How well do first-principles methods describe Sr2LaSbO6 (Fm-3m)?

### Density
| source | value | notes |
|---|---|---|
| DFT-r2SCAN | 5.62 g/cm³ | calculated |
| lab | 5.91 g/cm³ | cubic |